Computed values

selenium replacing germanium or silicon at the interface of Ti5Si3(0001) on Si0.5Ge0.5(111), at a coverage of 1.88 × 10¹⁴ atoms cm⁻² by DFT (r2SCAN) (remark: another sort of site lies lower; the contact is strongly strained; a lone dopant may differ; an idealized interface; this method failed its lab check) → energy at the Ge site in bulk Si0.5Ge0.5 relative to the main interface site 2.50 eV, energy at the Si site in bulk Si0.5Ge0.5 relative to the main interface site 2.56 eV, E(Si site, 6th atomic layer of Si0.5Ge0.5) − E(main interface site) 2.42 eV, energy difference (Ge site in the 3rd atomic plane of Si0.5Ge0.5 minus main interface site) 1.24 eV, energy with respect to the main interfacial site when replacing germanium in the first atomic layer of Si0.5Ge0.5 0.34 eV, energy with respect to the main interfacial site when replacing silicon in the first atomic layer of Ti5Si3 0.49 eV
Fe interstitial at the Si(001)/SiO2 interface, dimer-containing model, at a coverage of 1.69 × 10¹⁴ atoms cm⁻² by DFT (r2SCAN) (remark: an idealized interface; this method failed its lab check) → impurity energy at the interface relative to the Si interior 0.09 eV, electron potential energy step due to the dopant, SiO2 side minus Si side -0.13 eV
P-4m2 AlGaAs2(100) [zincblende (110)] on F-43m CuBr(110) by hybrid DFT (HSE06) (remark: not checked against measurements) → valence-band offset (AlGaAs2 minus CuBr) 0.63 eV, conduction-band offset (AlGaAs2 minus CuBr) 0.22 eV
orthorhombic LaRh(001) on a perovskite GdGaO3(001) substrate by r2SCAN+rVV10 → shortest film–substrate distance 2.20 Å, interfacial dipole energy -0.67 eV